Relaxed structures from a DFT study of a Ga vacancy near the interface of Al2SiO5 on GaN(0001)

They can include metastable forms and reference structures, such as a clean host or a free molecule. Learned potentials proposed many of the starting structures, and made any amorphous part.

A periodic cell (Al60Ga149H8N150O152Si30, charge +1), relaxed in HSE06:
549
Lattice="11.037 11.47 0 -11.92 11.47 0 0.5053 -0.5656 23.5528" pbc="T T T"
N -4.256 8.602 0.049
N -8.341 12.394 0.037
N 3.138 12.398 0.028
N 0.462 1.667 0.081
N 2.682 3.962 0.072
N -3.422 5.544 0.075
N -1.206 7.839 0.055
N 7.233 8.599 0.053
N -10.501 10.139 0.06
N 0.984 10.125 0.05
N -2.106 10.871 0.078
N 9.37 10.868 0.09
N 0.022 13.135 0.08
N 2.254 15.437 0.103
N -3.845 17.017 0.076
N -1.644 19.314 0.081
Ga 3.622 7.519 0.532
Ga -3.466 12.201 0.495
Ga 8.003 12.166 0.54
Ga -6.544 12.96 0.507
Ga 4.934 12.968 0.485
Ga 1.388 5.288 0.586
Ga -1.618 5.998 0.589
Ga -4.797 6.826 0.625
Ga 0.575 8.318 0.643
Ga -5.642 9.833 0.569
Ga 5.842 9.821 0.563
Ga -8.676 10.561 0.612
Ga 2.806 10.557 0.585
Ga -4.352 15.2 0.55
Ga 7.113 15.211 0.586
Ga -7.423 15.977 0.575
Ga 4.065 15.985 0.58
Ga -2.055 17.477 0.636
Ga -5.228 18.284 0.626
Ga 3.177 19.01 0.55
Ga -0.783 3.01 0.674
Ga -2.552 9.079 0.714
Ga -11.822 11.381 0.739
Ga -0.341 11.377 0.718
Ga -9.676 13.666 0.695
Ga 1.795 13.666 0.699
Ga -1.242 14.472 0.662
Ga 0.978 16.775 0.654
Ga 0.134 19.803 0.681
Ga -2.988 20.546 0.738
N -3.892 3.742 2.537
N 1.409 5.289 2.547
N 3.611 7.562 2.53
N -5.644 9.884 2.531
N 5.852 9.891 2.516
N 2.75 10.629 2.544
N -3.459 12.163 2.477
N 8.026 12.155 2.502
N -6.534 12.916 2.481
N 4.952 12.925 2.466
N -4.331 15.211 2.511
N -7.419 15.964 2.536
N 3.162 19.035 2.544
N -0.793 2.979 2.606
N -1.666 6.035 2.552
N -4.768 6.81 2.58
N 0.553 8.327 2.579
N -2.542 9.1 2.631
N -8.734 10.622 2.571
N -0.353 11.378 2.634
N -9.634 13.662 2.614
N 1.844 13.669 2.62
N -1.241 14.453 2.604
N 4.065 15.968 2.552
N 0.977 16.77 2.599
N -2.102 17.513 2.584
N -5.198 18.28 2.571
N 0.108 19.807 2.611
N -2.974 20.572 2.647
N -11.834 11.382 2.653
Ga 4.085 9.357 3.138
Ga -2.573 2.469 3.184
Ga 2.744 3.999 3.185
Ga -0.347 4.77 3.203
Ga -3.444 5.532 3.181
Ga -6.544 6.292 3.172
Ga 4.954 6.275 3.158
Ga 1.871 7.047 3.199
Ga -1.217 7.812 3.213
Ga -4.336 8.596 3.196
Ga 7.155 8.589 3.205
Ga -7.41 9.344 3.184
Ga 0.997 10.112 3.216
Ga -2.14 10.901 3.212
Ga -5.216 11.661 3.171
Ga 6.268 11.668 3.167
Ga -8.282 12.4 3.21
Ga 3.201 12.406 3.185
Ga 0.077 13.173 3.246
Ga -3.024 13.942 3.18
Ga -6.096 14.7 3.17
Ga 5.38 14.702 3.175
Ga 2.303 15.474 3.198
Ga -0.789 16.241 3.229
Ga -3.884 16.993 3.195
Ga 1.432 18.538 3.249
Ga 0.529 1.702 3.265
Ga -10.485 10.118 3.256
Ga 9.345 10.893 3.251
Ga -1.657 19.285 3.256
N -2.561 2.474 5.139
N 2.73 3.99 5.13
N -0.354 4.759 5.143
N -3.445 5.53 5.137
N -6.544 6.296 5.131
N 4.957 6.29 5.104
N -4.336 8.595 5.147
N 7.162 8.609 5.139
N -7.418 9.354 5.148
N 4.097 9.395 5.098
N -5.211 11.655 5.131
N 6.286 11.69 5.122
N 3.194 12.423 5.145
N -3.007 13.934 5.136
N -6.094 14.704 5.116
N 5.383 14.71 5.134
N -3.882 16.991 5.138
N 0.535 1.699 5.208
N 1.866 7.047 5.165
N -1.218 7.825 5.164
N -10.501 10.123 5.203
N 0.99 10.114 5.169
N -2.122 10.894 5.156
N 9.359 10.898 5.193
N -8.296 12.405 5.168
N 0.091 13.167 5.191
N 2.293 15.47 5.156
N -0.79 16.234 5.173
N 1.414 18.539 5.194
N -1.665 19.299 5.202
Ga 3.661 7.585 5.618
Ga 5.873 9.899 5.748
Ga 0.09 -0.083 5.847
Ga 2.312 2.222 5.827
Ga -0.796 2.978 5.785
Ga -3.887 3.745 5.767
Ga 4.501 4.524 5.821
Ga 1.418 5.241 5.764
Ga -1.674 6.03 5.76
Ga -4.784 6.806 5.76
Ga 6.704 6.811 5.824
Ga -7.847 7.573 5.798
Ga 0.554 8.33 5.787
Ga -2.569 9.103 5.761
Ga 8.914 9.102 5.823
Ga -5.661 9.872 5.784
Ga -8.732 10.624 5.827
Ga 2.759 10.637 5.765
Ga -0.353 11.379 5.801
Ga -3.451 12.161 5.785
Ga 8.045 12.174 5.809
Ga -6.534 12.94 5.792
Ga 4.954 12.935 5.786
Ga 1.861 13.69 5.794
Ga -1.246 14.449 5.782
Ga -4.341 15.215 5.773
Ga 4.058 15.99 5.772
Ga 0.974 16.747 5.798
Ga -2.131 17.505 5.804
Ga 0.097 19.815 5.846
N 3.899 7.883 7.558
N -0.807 2.956 7.741
N -3.889 3.744 7.727
N 4.447 4.423 7.689
N 1.339 5.154 7.708
N -1.669 6.023 7.704
N -4.792 6.801 7.714
N 6.814 6.876 7.689
N -7.847 7.565 7.746
N 0.567 8.32 7.749
N -2.571 9.1 7.71
N -5.664 9.861 7.74
N 5.978 9.993 7.7
N 2.756 10.655 7.734
N -3.431 12.149 7.738
N -6.535 12.91 7.742
N 4.949 12.944 7.75
N -1.233 14.437 7.736
N -4.334 15.202 7.735
N 4.05 15.991 7.727
N 0.981 16.747 7.747
N 0.086 -0.086 7.814
N 2.277 2.184 7.801
N 8.959 9.137 7.78
N -8.743 10.609 7.795
N -0.345 11.357 7.765
N 8.084 12.199 7.772
N 1.85 13.688 7.767
N -2.093 17.494 7.751
N 0.107 19.829 7.805
Ga -3.449 5.547 8.303
Ga -1.258 7.824 8.304
Ga -4.339 8.581 8.348
Ga 7.173 8.567 8.349
Ga 4.257 9.631 8.349
Ga -5.214 11.655 8.341
Ga -3.003 13.942 8.348
Ga -6.153 14.764 8.329
Ga -3.941 17.035 8.293
Ga 0.515 1.698 8.402
Ga -2.547 2.5 8.389
Ga 2.782 4.006 8.372
Ga -0.394 4.709 8.367
Ga -6.549 6.29 8.402
Ga 1.584 6.852 8.439
N 3.539 7.087 8.427
Ga -7.419 9.329 8.424
Ga 1.002 10.119 8.418
Ga -2.13 10.864 8.388
Ga 9.361 10.887 8.448
Ga 6.336 11.736 8.39
Ga -8.287 12.394 8.396
Ga 3.184 12.437 8.392
Ga 0.07 13.158 8.369
Ga 5.371 14.741 8.36
Ga 2.297 15.486 8.38
Ga -0.784 16.225 8.353
Ga 1.432 18.532 8.383
Ga -1.675 19.287 8.371
Ga -10.503 10.143 8.477
N -3.41 5.56 10.232
N -1.211 7.811 10.214
N -0.293 4.788 10.333
N -4.339 8.563 10.29
N 7.118 8.566 10.33
N 4.13 9.368 10.252
N -5.22 11.67 10.282
N 0.05 13.156 10.336
N -2.979 13.928 10.326
N -6.138 14.718 10.314
N 5.366 14.741 10.313
N 2.281 15.474 10.347
N -0.778 16.217 10.317
N -3.9 16.977 10.265
N 1.429 18.529 10.318
N -1.669 19.271 10.331
N 0.493 1.72 10.379
N -2.518 2.53 10.359
N 2.745 4.034 10.383
N 1.823 7.059 10.366
Ga 3.694 7.516 10.382
N -7.42 9.295 10.381
N 0.965 10.164 10.407
N -2.165 10.848 10.364
N 6.278 11.693 10.355
N -8.303 12.374 10.385
N 3.181 12.381 10.371
N 4.484 17.731 10.366
N -10.536 10.18 10.505
N 9.302 10.882 10.452
Ga -3.889 3.82 10.847
Ga -1.654 6.064 10.846
Ga -4.348 15.19 10.794
Ga 2.285 2.212 10.873
O 4.957 6.235 10.863
Ga -4.772 6.782 10.896
Ga 6.772 6.787 10.926
Ga 0.5 8.359 10.905
Ga -5.644 9.859 10.905
Ga -3.479 12.148 10.93
Ga -6.536 12.908 10.912
Ga 4.937 12.954 10.927
Ga 1.823 13.679 10.873
Ga 0.973 16.772 10.938
Ga -2.13 17.483 10.85
Ga 0.1 19.791 10.922
Ga -0.763 3.05 11.012
Ga 1.453 5.302 11.037
Ga -2.57 9.013 10.965
Ga 8.895 9.036 11.029
Ga 5.859 9.885 10.967
Ga 2.779 10.563 11.036
Ga -0.437 11.4 11.009
Ga 8.018 12.236 10.995
Ga -1.233 14.46 10.962
Ga 4.035 15.979 11.038
Ga -0.002 -0.023 11.085
Ga 4.485 4.422 11.097
Ga -8.691 10.575 11.108
Ga 3.171 18.993 11.109
H -2.341 8.711 12.456
H 8.905 8.717 12.546
O -5.399 10.183 12.642
O 2.252 2.11 12.741
O -3.944 3.891 12.697
O -1.64 5.721 12.698
O -4.608 6.434 12.683
O 0.401 8.171 12.679
O 1.73 13.566 12.729
O -4.426 15.123 12.679
O -2.255 17.031 12.7
O 0.368 19.612 12.73
O 5.862 9.988 12.778
O 3.102 10.165 12.772
O -3.594 12.42 12.826
O 7.85 12.684 12.847
O -6.492 13.164 12.812
O 4.965 13.267 12.796
O 0.715 16.913 12.841
O -4.938 17.964 12.787
O -0.261 3.305 12.894
O 1.406 5.574 12.949
O -8.249 10.341 12.883
O -0.863 11.836 12.864
O -0.869 14.618 12.886
O 3.677 15.611 12.886
O 3.074 18.552 12.887
O -0.432 0.543 12.951
O 4.193 4.094 12.976
Al -4.844 13.543 13.433
Al 6.586 13.825 13.392
Al -0.812 16.309 13.441
Al -3.893 16.646 13.385
Al 0.656 1.886 13.545
Al -0.214 4.997 13.486
Al -3.239 5.43 13.512
O 4.071 7.179 13.516
Al 0.128 13.238 13.512
Al -8.068 13.586 13.615
Al 3.346 13.584 13.6
Al -2.407 11.543 13.845
Al 1.7 18.074 13.8
Al 2.532 6.561 14.04
Al 5.76 7.04 13.987
O 8.198 10.404 14.034
Al 9.057 11.985 13.979
Si -4.952 9.946 14.129
O -3.238 9.921 14.062
Si 0.489 8.667 14.168
Si 6.565 10.029 14.179
Si 0.001 20.194 14.173
Al -5.156 6.956 14.301
O 1.037 10.175 14.254
Si 2.663 10.596 14.255
O -10.257 10.108 14.445
Si -8.703 10.692 14.37
Si 3.783 16.151 14.423
Si 4.426 4.583 14.528
O 2.923 12.157 14.479
O -1.552 20.081 14.514
O 6.875 8.416 14.625
O -8.587 12.263 14.615
O -3.392 6.929 14.673
O -5.512 8.564 14.714
O 5.719 5.46 14.802
O 5.078 16.97 14.821
O -2.649 4.439 14.859
Al 8.738 8.95 14.9
O 1.433 7.573 14.993
O -0.86 8.251 14.978
Al -2.609 8.457 14.985
O -3.454 16.423 15.021
O -4.66 13.842 15.086
O 6.561 13.875 15.069
O 3.548 14.629 15.091
O 2.487 16.939 15.093
O 0.701 18.969 15.056
O 0.782 1.785 15.219
O 3.114 5.318 15.225
O -0.261 5.377 15.249
O -5.349 11.109 15.155
O 0.305 13.224 15.193
O -7.69 14.541 15.155
O -0.839 16.793 15.181
O 5.955 10.91 15.338
O -2.158 12.065 15.435
O 3.245 9.923 15.607
O 9.183 12.476 15.6
O -7.936 10.225 15.806
Si -1.67 4.838 16.01
Si -2.24 16.368 16.009
Al 0.09 6.947 16.324
Al -0.377 18.277 16.426
O -2.844 9.173 16.494
O 8.736 9.445 16.498
Al 0.614 12.217 16.507
Al 1.154 0.947 16.622
Al -6.249 11.022 16.629
Si -5.125 13.848 16.583
Si 6.155 13.983 16.565
O -1.856 14.962 16.709
O 0.694 10.515 16.781
O -6.49 12.92 16.822
O 4.796 13.093 16.842
Al -8.125 13.831 16.81
Al 3.083 13.913 16.775
O -1.291 3.495 16.887
O -1.838 6.176 16.935
O -10.656 10.68 16.89
Al 2.817 5.027 17.049
Al 5.678 11.399 16.964
Al -2.433 12.498 17.018
O 1.364 14.96 16.961
Al 2.329 16.547 16.97
O -2.209 17.709 16.965
O 1.825 3.515 17.058
Al 2.805 10.575 17.168
O 2.259 12.375 17.19
Al 9.03 13.028 17.204
O -5.23 15.288 17.242
O 1.483 6.219 17.306
O -9.124 12.475 17.32
O 6.251 15.385 17.277
Al -8.782 10.648 17.363
O 0.99 17.666 17.398
O -0.709 19.714 17.354
O 7.105 12.877 17.476
O -4.06 12.997 17.549
Al -0.275 14.698 17.512
O -0.183 8.115 17.621
Al 0.284 3.318 17.747
O 4.103 3.86 17.749
O 3.896 6.568 17.718
O -4.808 6.761 17.742
O 3.593 15.402 17.705
O 3.414 18.097 17.694
O 6.746 6.798 17.801
O -4.915 10.09 17.794
O -0.679 12.829 17.791
O -0.085 1.468 17.936
Si -3.33 9.608 17.908
Si 0.495 9.475 18.004
Si 8.294 9.759 17.972
O 6.685 10.14 17.96
O 4.356 10.799 18.05
Si -0.008 20.972 17.956
Al -3.08 6.679 18.227
O -9.431 9.09 18.185
O 2.138 9.128 18.169
O -7.225 10.782 18.171
O -2.502 11.082 18.282
Al -3.45 18.206 18.293
Al 2.373 7.348 18.393
O 8.958 11.286 18.369
Al 1.933 18.814 18.443
Si -6.195 6.907 18.532
Si 5.323 6.862 18.545
Al -6.277 15.528 18.61
Al 5.123 15.584 18.604
O 8.587 8.436 18.844
O -3.063 8.361 18.893
O -0.61 15.511 19.012
O -2.327 2.509 19.051
O -0.14 4.103 19.242
O -2.677 5.246 19.239
Al 5.4 9.977 19.223
Al -6.035 10.055 19.232
O -0.082 10.302 19.23
O -0.645 21.723 19.197
O -6.528 8.312 19.276
O 4.938 8.266 19.268
Al -1.114 11.642 19.271
Al 10.396 11.71 19.285
O -3.053 16.747 19.258
Al -4.355 13.17 19.421
Al 7.085 13.204 19.419
O -2.745 13.985 19.495
Si -1.746 4.018 19.581
O 5.407 5.55 19.557
O -5.698 14.248 19.65
O 5.754 14.309 19.641
Si -2.106 15.523 19.616
O 4.895 17.069 19.561
O 2.062 6.947 20.004
O -4.822 11.527 19.974
O 1.61 18.437 20.046
O 6.593 11.622 20.073
O -0.799 0.948 20.943
O -1.203 12.376 20.912
O -6.148 10.03 21.09
O 5.325 9.98 21.063
O -1.429 3.709 21.204
O -1.719 15.281 21.247
O 1.427 2.556 21.286
O 2.304 4.722 21.273
O -2.112 7.289 21.314
O 7.998 9.816 21.322
O -10.206 11.095 21.321
O 7.323 13.591 21.269
O 0.998 14.041 21.343
O 1.881 16.204 21.331
O -2.533 18.745 21.322
O 0.256 6.017 21.443
O -5.161 7.512 21.366
O 6.347 7.471 21.35
O -8.576 9.05 21.38
O 2.904 8.989 21.382
O -3.455 9.841 21.353
O 1.342 11.1 21.357
O -4.248 13.421 21.363
O -7.307 14.107 21.408
O 4.184 14.132 21.418
Al 0.435 4.219 21.468
Al 5.667 5.848 21.522
Al -5.852 5.898 21.529
Si 2.404 6.353 21.458
O 4.045 6.649 21.484
O 0.215 8.648 21.455
Si -4.734 10.792 21.494
Si 6.723 10.764 21.49
Al -2.464 13.625 21.524
Si -5.672 14.389 21.531
Si 5.816 14.454 21.505
O -5.211 15.931 21.502
O 6.24 15.998 21.498
O -0.121 17.509 21.503
Si 1.934 17.838 21.505
O 3.572 18.168 21.52
O -0.232 20.123 21.47
Al -6.898 8.449 21.56
Al 4.589 8.402 21.556
Al 0.046 15.702 21.642
Al -2.016 2.106 21.705
Al -3.57 8.126 21.7
Al 7.923 8.108 21.718
Al 0.844 1.004 21.791
Al 3.046 3.215 21.78
Si -0.621 7.309 21.849
Si -9.981 9.593 21.841
Si 1.509 9.577 21.832
Al 0.414 12.463 21.78
Al 2.621 14.692 21.812
Si -1.049 18.783 21.883
H -2.981 4.981 22.61
H -1.595 10.229 22.614
H 9.883 10.225 22.626
H -7.885 11.824 22.572
H 3.578 11.837 22.564
H -3.373 16.468 22.61
N 6.727 11.122 23.246
N 2.301 6.514 23.344
N -4.749 11.124 23.26
N -2.451 13.409 23.424
N -5.611 14.153 23.419
N 5.888 14.16 23.394
N 1.859 17.998 23.392
N -2.027 1.915 23.528
N 0.179 4.153 23.457
N -6.023 5.72 23.541
N 5.468 5.708 23.527
N -6.866 8.745 23.514
N 4.62 8.729 23.501
N -0.23 15.643 23.549
